- Ir₂Ba₂Ge (Immm): r2SCAN elastic shear modulus 23 GPa, elastic modulus (E) 62 GPa
- CdMg₃S₄ (R3̄m): HSE06 computed bandgap 2.9 eV